Simulation summary

PBE predicts that a (111) slab of fcc titanium (film thickness 14.2 Å) has an average DOS within approximately ±0.2 eV of the Fermi level of 1.890 states/eV per atom.